Calculated properties

Compound; Case; Functional; Remark; Quadrupole coupling C_Q of ¹⁷O [MHz]; Field-gradient asymmetry η
amorphous InGaZnO4; "O atom (neighbours Ga at 1.82 Å (which has 4 O), Ga at 1.84 Å (4 O), Zn at 2.05 Å (6 O); 2.88 Å from the defect) at an O vacancy (charge 0; the missing O was bonded to 2 Ga and 1 Zn; nearest metals Ga at 1.1 Å, Zn at 2.1 Å, Ga at 2.8 Å, Ga at 3.0 Å and Ga at 3.2 Å)"; LAK on r²SCAN geometries; "such values missed their lab check; a learned potential made the glass; the sign means little, as η is near 1"; 5.23; 0.92